DFT results

crystal; symmetry; system; theory; remark; G_ball/W [G₀/nm]; ballistic conductance per unit cross-sectional area [×10¹⁵ S/m²]; ballistic conductance per unit area relative to bulk; ratio of electrical conductivity to that of the bulk for a common constant relaxation time
PtAl; #198; self-supporting film (orientation (111), thickness 0.84 nm), Pt-terminated upper face with the next Al layer 0.87 Å below the cut, dissimilar lower face, 12 atomic layers, I ∥ [10-1] at 300 K; r²SCAN; not checked against measurements; 3.51; 0.322; 1.64; 0.866